First-principles data

PBEsol on HSE06 geometries predicts that interstitial Fe in wurtzite GaN in P63mc (charge +2, spin 2, about Cs symmetry, nucleus: N with 4 Ga at 1.97 to 2.00 Å, 2.45 Å from the atom with the most spin, mean of 2 alike) has an isotropic ¹⁴N hyperfine coupling a of 4.66 MHz, an axial ¹⁴N hyperfine coupling b (A∥ = a + 2b) of 0.92 MHz, a quadrupole coupling eQVzz/h of ¹⁴N of -0.56 MHz and a net spin on the atom (in its Voronoi cell) of 0.062 electrons.
LAK on r2SCAN geometries predicts that an O atom (neighbours Ga at 1.84 Å (which has 4 O), Ga at 1.86 Å (5 O), In at 2.40 Å (6 O); 2.36 Å from the defect) at interstitial H (charge -1; as H on metal; nearest metals Ga at 1.5 Å, Ga at 2.2 Å, Ga at 2.8 Å, Ga at 3.1 Å and Ga at 3.7 Å) in amorphous oxide of In and Ga in the atomic ratio 1:2 (remark: such values missed their lab check; a learned potential made the glass; usually not the lowest form at this charge; includes a lasting rearrangement of the glass) has a quadrupole coupling C_Q of ¹⁷O of -5.48 MHz and a field-gradient asymmetry η of 0.39.
r2SCAN+rVV10 predicts that the reaction [C4H12NSi]* + RuCpEt(CO)2 → [C4H12NSi]Ru(C5H5)Et(CO)* + CO (RuCpEt(CO)2 = dicarbonyl(cyclopentadienyl)(ethyl)ruthenium) at a full inhibitor layer of bis(dimethylamino)dimethylsilane (bound by SiMe2(NMe2)2 + H* → SiC4H12N* + C2H7N; 0.7 per nm²) on methylated amorphous SiO2 (a model of SiOCH), with 2.8 Si-CH3 and 1.4 OH per nm² (1.45 nm² cell) (remark: not checked against measurements; one patch of a glass that a learned potential made; the slab may have a lower form) has a reaction energy (from the separated reactants to the adsorbed products) of 1.28 eV and a reaction energy (from the separated reactants to the separated products) of 1.28 eV.
HISS predicts that H at an interstitial site in amorphous In-Ga-Zn oxide (In:Ga:Zn = 1:2:1 at. ratio) (number of atoms: 171, sample index: 1, Fermi level: CBM, reference: ½H2) (remark: a learned potential made the glass; not checked against measurements; includes a lasting rearrangement of the glass) has a formation energy at the most stable site (charge -1, as a hydroxyl beside two trapped electrons) of 0.13 eV.
r2SCAN+rVV10 predicts that the reaction P-O + H2 → P-H + H-O of one molecule with one P-O bond in B- and P-doped silica glass with B:P:Si = 3:2:14 (simulated as Si28B6P4O75) (at a representative 1.56 Å P–O bond, attacked P coordinated by 4 O, leaving O by 1 P and 1 Si, P–O–Si angle 143°) (remark: this method missed its lab check on reaction energies; the glass is a bond-switching model) has a reaction energy (from the free gas and the empty glass, negative if favourable) of 0.50 eV.
r2SCAN gives interfacial Ti at coincident Cu(111)/3C-SiC(-1-1-1) (C-terminated) (1 solute per 0.72 nm², 13:9 surface unit cell match, twist angle 13.9°, SiC strain -1.4% and -1.4%) (remark: not checked against measurements; an idealized interface, with no sites tried inside the SiC; includes a transfer of charge that parted faces wouldn't have) a free-surface segregation energy from a substitutional site in bulk Cu (negative if bound) (solute on the SiC fracture surface) of -3.20 eV.
binary-encounter-Bethe (BEB) theory on Hartree-Fock orbitals with an ωB97M-V threshold gives gaseous Sn(NEtMe)4 (name: tetrakis(ethylmethylamido)tin) (remark: not checked against measurements) an electron-impact ionization rate coefficient (Maxwellian electrons, kT = 2 eV) of 1.2e-15 m³/s, an electron-impact ionization rate coefficient (Maxwellian electrons, kT = 3 eV) of 8.7e-15 m³/s, an electron-impact ionization rate coefficient (Maxwellian electrons, kT = 5 eV) of 5.5e-14 m³/s and an electron-impact ionization rate coefficient (Maxwellian electrons, kT = 10 eV) of 2.9e-13 m³/s.
transition-state theory on optB88-vdW//r2SCAN+rVV10 predicts that the reaction MoOCl4 → MoOCl4* (between the inhibitors) at a full inhibitor layer of butanal (bound by butanal → C4H7O* + ½ H2; 5.9 per nm²), less one molecule per cell, on clean molybdenum (110) surface (1.54 nm² surface unit cell, gas-phase pressure of 10 Pa) (remark: not checked against measurements; from a constrained structure, not a true saddle; the adsorbed precursor is ionized, so this holds only at about one per cell; the top may be a constrained point on the way into the layer; with estimated vibrations) has a Arrhenius activation energy of the reaction from the adsorbed state (400 °C) of 0.78 eV, a log10 of the rate constant of the reaction from the adsorbed state in s⁻¹ (400 °C) of 6.8 and a log10 of the forward rate per site in s⁻¹, ignoring the reverse reaction (400 °C) of 4.1.
harmonic transition-state theory on r2SCAN+rVV10//rev-vdW-DF2 gives the reaction cyclo[C(CC)CCC(CH2)CHCH]* → cyclo[C(CC)CCC(CH)CHCH]* + H* on Ru(10-15) (remark: the same calculation in rev-vdW-DF2 missed its lab check on barriers) a log10 of the forward rate constant in s⁻¹ (200 °C) of 6.0, a log10 of the forward rate constant in s⁻¹ (300 °C) of 7.3, a log10 of the forward rate constant in s⁻¹ (400 °C) of 8.1 and a log10 of the backward rate constant in s⁻¹ (300 °C, per site at unit coverages) of 7.9.
HSE06 on r2SCAN geometries gives an O atom (bonded to 2 In and 2 Ga at 1.94 to 2.28 Å) in amorphous In-Ga oxide (In:Ga = 1:1) (defect-free, quenched sample 3) (remark: such values missed their lab check; a learned potential made the glass; the sign means little, as η is near 1) a quadrupole coupling C_Q of ¹⁷O of -1.08 MHz.
r2SCAN+rVV10 gives Ir adatom (single) on Ir(111), top layer Ir_3Au in composition (remark: not checked against measurements; the added element's arrangement is assumed) a hopping diffusion barrier in the easiest direction of 1.402 eV and a barrier for exchange with a surface atom of 1.353 eV.
DLPNO-CCSD(T)/CBS//B3LYP-D4 plus ωB97M-V/SMD solvation predicts that HF attack on Ge(OH)3-H with Ge–H cleavage in water (3 extra explicit H2O, [etchant] = 1 M, associative alternative to the lowest pathway found) (remark: this method missed its lab check; ωB97M-V's barriers for Ge and SiGe are far above those from measured etch rates) has a Gibbs energy barrier at 25 °C (largest rise from the reactants or any minimum reached first) of 143.1 kJ/mol.
r2SCAN+rVV10 gives one Na atom on free-standing pristine monolayer 1H-MoS2 (at the transition state for passing through) a deformation energy of the sheet of 7.36 eV.
HSE06 predicts that interstitial H in monoclinic ZrO2 in P21/c (net spin 1 μB at charge 0 and 0 μB at charge -1, in a metastable form at charge -1) (remark: one charge is never the lowest (negative U); a lower electronic state was found; the host also self-traps holes; such energies were too low in their lab check) has a vertical emission energy if radiative (hole capture at charge -1) of 4.57 eV.
r2SCAN+rVV10//rev-vdW-DF2 gives the reaction 3 IrCl(CO)3(g) + 13/4 Si2H6(g) → Ir3Si5(s) + 3/2 SiCl2(g) + 9 CO(g) + 39/4 H2(g) (remark: this method missed its lab check, putting depositions too far uphill) an electronic reaction energy of -0.36 eV, a reaction free energy with each gas at 1 bar (200 °C) of -9.07 eV, a reaction free energy with each gas at 1 bar (300 °C) of -10.69 eV and a reaction free energy with each gas at 1 bar (400 °C) of -12.32 eV.
r2SCAN+rVV10 gives rutile TiO2 with 2 Gd for Ti and 1 O vacancy in 8 formula units (lowest arrangement found, stress-free, space group C2, the ideal rutile cell's axes a ≤ b) (remark: not checked against measurements) a lattice constant a of 4.767 Å, a lattice constant b of 4.767 Å, a lattice constant c of 3.158 Å, a volume per formula unit of 35.63 Å³ and a largest deviation of a cell angle from 90° of 6.8 degrees.